First-principles data

polar orthorhombic ZrO2 (space group 29) with cation-site Sc at 12.5% and compensating O vacancies on 3.12% of the O sublattice, film orientation (001), biaxial strain +2%, alloy model: one Zr28Sc4O62 SQS, domain state: single, tensor axes: 1 = long axis, 3 = P direction from the fluorite reference | DFT-r2SCAN (remark: not checked against measurements; the polar phase is strongly distorted) | piezoelectric constant e33 -1.48 C/m² | piezoelectric constant e31 -2.32 C/m² | piezoelectric constant e32 -1.82 C/m² | piezoelectric constant e15 -0.33 C/m² | piezoelectric constant e24 0.46 C/m²
polar orthorhombic Hf0.25Zr0.75O2 (space group 29) with cation-site Y at 6.25% and compensating O vacancies on 1.56% of the O sublattice, at zero stress, single quasirandom Zr23Hf7Y2O63 supercell without domain walls, tensor axes: 1 long axis, 3 along P (P = 0 in fluorite) | r2SCAN+rVV10 (remark: not checked against measurements) | piezoelectric constant e33 -1.48 C/m² | piezoelectric constant e31 -1.29 C/m² | piezoelectric constant e32 -1.69 C/m² | piezoelectric constant e15 -0.18 C/m² | piezoelectric constant e24 0.67 C/m²
polar orthorhombic (Pca21) Hf0.5Zr0.5O2 with Ca on 6.25% of the cation sites and Ta on 12.5% of the cation sites, at zero stress, single quasirandom Hf13Zr13Ta4Ca2O64 supercell without domain walls, tensor axes: 1 long axis, 3 along P (P = 0 in fluorite) | DFT-r2SCAN (remark: not checked against measurements) | piezoelectric constant e33 -1.57 C/m² | piezoelectric constant e31 -2.20 C/m² | piezoelectric constant e32 -1.72 C/m² | piezoelectric constant e15 -0.26 C/m² | piezoelectric constant e24 0.78 C/m²
wurtzite ZnO with Sc on 8.33% of the cation sites and compensating vacancies on 4.17% of the cation sites, stress-free, one quasi-random Zn42Sc4O48 cell, single domain | DFT-r2SCAN (remark: not checked against measurements; functionals disagree widely) | piezoelectric constant e33 2.07 C/m²
wurtzite ZnO co-doped with Na (25% of cation sites) and B (25% of cation sites), fully relaxed, single Zn24Na12B12O48 SQS, single domain | DFT (LDA) (remark: not checked against measurements) | piezoelectric constant e33 0.96 C/m² | piezoelectric constant e31 -0.30 C/m² | piezoelectric constant e15 -0.38 C/m² | piezoelectric constant e31,f of a clamped film -0.85 C/m²
Cd-doped wurtzite ZnS with Cd on 33.3% of cation sites, fully relaxed, single Zn32Cd16S48 SQS, single domain | DFT-r2SCAN (remark: not checked against measurements) | piezoelectric constant e33 0.28 C/m² | piezoelectric constant e31 -0.19 C/m² | piezoelectric constant e15 -0.15 C/m² | piezoelectric constant e31,f of a clamped film -0.29 C/m²